## hexagonal Mn6HfGe6 (space group P6/mmm, hexagonal)
GGA-PBEsol results
ħω_p for each spin channel: 1.3 eV
DOS at E_F per spin channel: 0.17 per eV per atom
λ_e-ph (spin-up and spin-down carriers, each): 0.24
transport e-ph coupling strength for each spin direction: 0.24

## hexagonal Bi2GaHf6 (space group P-62m, hexagonal)
r²SCAN results
unscreened plasma energy ħω_pl: 1.8 eV
rms electron speed at E_F: 0.30 ×10⁶ m/s
logarithmic average phonon frequency ω_log: 12 meV
ħω̄_2: 14 meV
EPC constant λ × second moment of the phonon energy ⟨ω²⟩: 35 meV²
energy below which phonons contribute 50% of the EPC constant λ: 13 meV

## CoPdP (space group P4/nmm)
r²SCAN results
a-axis plasma energy: 2.5 eV
Drude plasma energy ħω_p in the c direction: 2.6 eV

## hexagonal Rh6MgAs4 (space group P-6m2, hexagonal)
r²SCAN results
a-axis plasma energy: 2.7 eV
Drude plasma energy ħω_p in the c direction: 2.8 eV

## tetragonal ZnNb2Hf2 (space group I4/mmm, tetragonal)
PBEsol with spin–orbit coupling results
unscreened plasma energy ħω_pl: 5.1 eV
rms electron speed at E_F: 0.40 ×10⁶ m/s
N(E_F) for both spins: 1.12 per eV per atom
electron–phonon mass-enhancement parameter λ: 0.81
electron-phonon coupling parameter for transport: 0.79
phonon energy at 50% of the integrated transport EPC strength λ_tr: 15 meV

## tetragonal Ni2ThB2C (space group I4/mmm, tetragonal)
r²SCAN results
unscreened plasma energy ħω_pl: 5.3 eV
rms electron speed at E_F: 0.48 ×10⁶ m/s
logarithmic average phonon frequency ω_log: 21 meV
ħω̄_2: 34 meV
EPC constant λ × second moment of the phonon energy ⟨ω²⟩: 920 meV²
energy below which phonons contribute 50% of the EPC constant λ: 20 meV

## orthorhombic lithium superoxide (LiO2) (space group Immm, orthorhombic)
r²SCAN results
a-axis plasma energy: 2.7 eV
Drude plasma frequency along b: 4.8 eV
Drude plasma energy ħω_p in the c direction: 2.2 eV

## Ag3BiSe4 (space group I-42m)
r²SCAN results
a-axis plasma energy: 2.2 eV
Drude plasma energy ħω_p in the c direction: 1.8 eV

## tetragonal Ru3Nb2Ca (space group P4/mmm, tetragonal)
r²SCAN results
a-axis plasma energy: 2.3 eV
Drude plasma energy ħω_p in the c direction: 2.4 eV

## tetragonal SnZrTe (space group P4/nmm, tetragonal)
r²SCAN results
unscreened plasma energy ħω_pl: 2.2 eV
rms electron speed at E_F: 0.49 ×10⁶ m/s
logarithmic average phonon frequency ω_log: 15 meV
ħω̄_2: 17 meV
EPC constant λ × second moment of the phonon energy ⟨ω²⟩: 33 meV²
energy below which phonons contribute 50% of the EPC constant λ: 16 meV

## rhombohedral Ti2CN (space group R-3m, rhombohedral)
r²SCAN results
a-axis plasma energy: 6.4 eV
Drude plasma energy ħω_p in the c direction: 6.2 eV

## tetragonal TaTiC2 (space group P4/mmm, tetragonal)
r²SCAN results
unscreened plasma energy ħω_pl: 6.4 eV
rms electron speed at E_F: 0.78 ×10⁶ m/s
N(E_F) for both spins: 0.28 per eV per atom
electron–phonon mass-enhancement parameter λ: 0.52
electron-phonon coupling parameter for transport: 0.67
phonon energy at 50% of the integrated transport EPC strength λ_tr: 31 meV